Calculated properties

crystal & symmetry & case & theory & remark & result \\
\hline
Hf$_{3}$Pd$_{4}$P$_{3}$ & Pnma & - & r²SCAN & - & G 73 GPa; Young's modulus of elasticity 195 GPa \\
In$_{2}$O$_{3}$ (diindium trioxide) & Pbcn & - & HSE & - & electron complexity factor (HSE06) 1; HSE06 electron effective mass along the lightest direction 0.20 m₀; largest principal electron effective mass (HSE06) 0.21 m₀; assured N$_{v}$*K* for electrons (HSE06) 1; assured DOS mass m$_{d}$* for electrons from HSE06 0.20 m₀; minimum direct CB1–CB2 splitting near the CBM (HSE06, up to 5 eV) 3.80 eV \\
BaGaBi$_{2}$ & C2/c & - & r²SCAN & - & incompressibility 30 GPa \\
Ca$_{4}$MgN & Cmcm & neutral N-site vacancy & r²SCAN+rVV10 & - & change in total cell magnetization due to one vacancy -0.83 μB \\
Ti$_{5}$VC$_{3}$ & C2/m & - & r²SCAN & - & atomic volume 12.8 Å³ per atom \\
SrMn$_{2}$F$_{6}$ & P$\bar{3}$1m & - & r²SCAN+U & the magnetic order is undecided & magnetization M 1.11 μB per atom \\
CaC$_{2}$O$_{4}$ (calcium ethanedioate) & Pmna & - & r²SCAN & - & magnetization M 0.00 μB per atom \\
TmPdSn & Pnma & - & r²SCAN & - & atomic volume 21.3 Å³ per atom \\
CsDyZnSe3 & Cmcm & (011) surface & r²SCAN+rVV10 & - & E$_{surf}$ 0.51 J/m² \\
Ta$_{5}$N$_{6}$ & P6$_{3}$/mcm & - & r²SCAN & - & E$_{f}$ -1.31 eV per atom \\
Gd$_{3}$Pd$_{5}$ & Cmcm & - & GGA-PBEsol & - & E$_{f}$ -0.86 eV per atom \\
ordered Bi$_{2}$Ge$_{0.25}$Si$_{1.75}$O$_{7}$ & Cm & - & r²SCANh & - & E$_{f}$ -2.15 eV per atom \\